Q: What does r2SCAN+rVV10 give for the (11-20) surface of SrPdF6 in R-3m (7.3 Å film)?
A: The E$_{surf}$ is 0.36 J m⁻².

Task: estimate the EAM (force field) result for the (100) surface of AgAl in P4/mmm (7.1 Å film).
Answer: E$_{surf}$ 1.09 J m⁻²

Task: estimate the LDA result for the (001) surface of Hf2CoAu in P21/m (12.2 Å film) (remark: doubtful: it includes the strain energy of another functional's geometry).
Answer: E$_{surf}$ 2.14 J m⁻²

Q: What does GGA-PBEsol give for the (100) face of MoHfGe in Pnma (10.4 Å film)?
A: The E$_{surf}$ is 2.94 J m⁻².

Q: What does GGA-PBEsol give for the (0001) face of AlTa$_6$Ti$_8$ in R$\bar{3}$ (11.2 Å film)?
A: The E$_{surf}$ is 2.15 J m⁻².

Task: estimate the GGA-PBEsol result for the (100) face of WCr$_2$MnO$_8$ in Cmmm (9.5 Å film) (remark: not the ground state).
Answer: E$_{surf}$ 1.14 J m⁻²

Task: estimate the MACE-MPA-0 (machine-learned potential) result for the (001) surface of Ir6CoGa5 in Immm (6.4 Å film).
Answer: E$_{surf}$ 1.38 J m⁻²

Task: estimate the HISS+SOC result for the (11$\bar{2}$0) face of Zn$_2$HgS$_2$Se in P3m1 (7.9 Å film) (remark: doubtful: it includes the strain energy of another functional's geometry).
Answer: E$_{surf}$ 0.34 J m⁻²